Computed values

With HSE03+SOC, we obtain for Al5Rh2Ti (Cm, #8) (+1.6% [001] uniaxial strain, lateral dimensions fixed) a calculated band gap Eg of 0.00 eV.